Calculated properties

gaseous Zr(MeCp), name: (methylcyclopentadienyl)zirconium
functional: binary-encounter-Bethe (BEB) theory on G0W0 levels//ωB97X-D3(BJ)
remark: not checked against measurements; a ground state's spin is unsure
electron-impact ionization rate coefficient (Maxwellian electrons, kT = 2 eV): 5.3e-15 m³/s
electron-impact ionization rate coefficient (Maxwellian electrons, kT = 3 eV): 2e-14 m³/s
electron-impact ionization rate coefficient (Maxwellian electrons, kT = 5 eV): 6.9e-14 m³/s
electron-impact ionization rate coefficient (Maxwellian electrons, kT = 10 eV): 2.3e-13 m³/s

gaseous AsCl2(SH), name: dichloro(sulfanyl)arsine
functional: binary-encounter-Bethe (BEB) theory on G0W0 levels//ωB97X-D3(BJ)
remark: not checked against measurements
electron-impact ionization rate coefficient (Maxwellian electrons, kT = 2 eV): 3.9e-16 m³/s
electron-impact ionization rate coefficient (Maxwellian electrons, kT = 3 eV): 3.4e-15 m³/s
electron-impact ionization rate coefficient (Maxwellian electrons, kT = 5 eV): 2.2e-14 m³/s
electron-impact ionization rate coefficient (Maxwellian electrons, kT = 10 eV): 1.1e-13 m³/s